Calculated properties

surface reaction Rh(CH₂CHCH₂)(CO)₂_ads → Rh(CO)₂_ads + CH₂CHCH₂_ads over Rh(111) / rev-vdW-DF2 (remark: DFT didn't follow the whole path) / Rh-C bond length in the transition state (breaking bond): 2.20 Å / imaginary frequency of the transition state (magnitude, rigid slab): 66 cm⁻¹ / net adsorbate charge at the transition state from Bader analysis: -0.40 e / ZPVE correction to the forward barrier height: -0.10 eV